Computed values

Calculations on TiBiFe2O6 in R3 with PBEsol (remark: not the ground state) yield an a-axis length of 5.291 angstrom, a unit cell dimension c of 14.18 angstrom, a mass density of 6.729 g/cm³, an average nearest-neighbor distance ⟨d_NN⟩ of 1.977 angstrom, a d_min(Fe–first shell) of 1.946 angstrom and a longest Fe–neighbour distance in the first coordination sphere of 2.184 angstrom.

With r2SCAN+rVV10, we obtain for Sb2STe2 in R3m (under 6 GPa) (remark: without LO-TO splitting) an ω_max(Γ) of 230 1/cm.